Calculated properties

Compound & Space group & Case & Theory & Result \\
\hline
ordered Mg$_{0.5}$Zn$_{0.5}$O & #166 & neutral O vacancy (V$_\text{O}$), in-plane biaxial strain of -3%, (0001) orientation (pseudocubic {111}), 28-atom simulation cell, elemental phases as reference & SevenNet-l3i5 (machine-learned potential) & E$_f$ 5.01 eV \\
CaZrBi2 & R-3m & - & PET-OMAD-S (machine-learned potential) & lowest zone-centre optic mode frequency (negative when imaginary) 88.44 cm⁻¹ \\